## (110) bcc strontium surface, thickness t = 6.6 Å
LDA results
electron work function: 1.35 eV
observed: Sr (phase not stated): work function 2.59 eV (polycrystal, less well substantiated, thermionic)

## (001) ordered Hf$_{0.5}$Ti$_{0.5}$Si$_{2}$ surface (C2/m, no. 12), thickness t = 21.7 Å
PBE results
electron work function: 4.22 eV

## (001) B20 nickel monosilicide surface, thickness t = 6.7 Å
PBE results
electron work function: 4.67 eV
observed: NiSi (Pnma): work function 4.84 eV

## HfZr2TiN2 (Amm2), (010) surface, 3.8 Å film
PBE results
electron work function: 3.54 eV

## ordered NiSe$_{0.5}$Te$_{0.5}$ (R3m, no. 160), free-standing 2D crystal, 3-layer stack
PBE+D3(BJ) results
remark: doubtful
electron work function: 4.86 eV

## NiCu4, (001) film, about 11 Å thick ({311} on the underlying cubic axes)
BLYP results
electron work function: 4.05 eV

## (100) VWSi$_{4}$ surface (C2/m, no. 12), thickness t = 15.7 Å
PBE results
electron work function: 4.30 eV

## (110) CoPdGeSi surface (P4mm, no. 99), thickness t = 7.0 Å
LDA results
electron work function: 4.89 eV